| Compound | Space group | Theory | Elastic tensor component C13 [GPa] | Elastic tensor component C33 [GPa] | Elastic tensor component C44 [GPa] |
|---|---|---|---|---|---|
| MgSe2Zn | P63mc | DFT-LDA | 40.19 | 102.3 | 16.26 |